UCdO4 (Cmmm), +1.6% uniaxial strain along [001] by DFT-PBEsol -> lowest zone-center optical phonon frequency (negative if imaginary) 86.30 cm-1, direction-averaged optical dielectric constant 5.462, mean long-wavelength refractive index 2.337
MoNi4 (R-3m, no. 166) by MACE-MPA-0 (machine-learned potential) -> lowest zone-center optical phonon frequency (negative if imaginary) 73.26 cm-1
FGeH5Rb2 (I4mm, no. 107) by DFT-PBEsol -> lowest zone-center optical phonon frequency (negative if imaginary) 70.37 cm-1
C8H10 (Pbca), -4.5% biaxial strain in the (100) plane by r²SCAN+D3(BJ) -> lowest zone-center optical phonon frequency (negative if imaginary) 20.97 cm-1
Ag2HgSe2SnTe2 (C2, no. 5) by DFT-PBEsol -> lowest zone-center optical phonon frequency (negative if imaginary) 21.96 cm-1
Ba2MnO6Se (P4/mmm, no. 123) by MACE-MPA-0 (machine-learned potential) (remark: not the ground state) -> lowest zone-center optical phonon frequency (negative if imaginary) -473.5 cm-1
CdPbSe2 (P4/mmm, no. 123) by DFT-PBEsol -> lowest zone-center optical phonon frequency (negative if imaginary) 24.55 cm-1
Ga2Al4P5As (P3m1) by PET-OMAD-S (machine-learned potential) -> lowest zone-center optical phonon frequency (negative if imaginary) 48.27 cm-1
C20H20AsF6O4S12 (P-1, no. 2), pressure: 2 GPa by rVV10 -> lowest zone-center optical phonon frequency (negative if imaginary) 41.85 cm-1
AuNiSn2 (P2_1/m, no. 11) by DFT-PBEsol -> lowest zone-center optical phonon frequency (negative if imaginary) 60.77 cm-1
Au7Co (Fm-3m, no. 225) by DFT-PBEsol (remark: not the ground state) -> lowest zone-center optical phonon frequency (negative if imaginary) 39.23 cm-1
MgSc2Se2S2 (C2) by MACE-MPA-0+D3(BJ) (machine-learned potential) -> lowest zone-center optical phonon frequency (negative if imaginary) 85.64 cm-1